| crystal | symmetry | functional | result |
|---|---|---|---|
| orthorhombic C4H11ClSi | Pna21, #33 | r2SCAN+rVV10 | electric field gradient V_zz at Si 1.98 ×10²¹ V/m²; η_Q(Si) 0.11; electric field gradient V_zz at Cl 34.6 ×10²¹ V/m²; η_Q(Cl) 0.02; modulus of the chlorine nuclear quadrupole coupling e²Qq/h 68.3 MHz; highest nuclear quadrupole resonance frequency of chlorine 34.1 MHz |
| tetragonal La2FePd3As4 | P-4m2, #115 | r²SCAN | electric field gradient V_zz at La -0.32 ×10²¹ V/m²; η_Q(La) 0.45; modulus of the lanthanum nuclear quadrupole coupling e²Qq/h 1.58 MHz; highest nuclear quadrupole resonance frequency of lanthanum 0.332 MHz; electric field gradient V_zz at Fe 0.96 ×10²¹ V/m²; η_Q(Fe) 0.00 |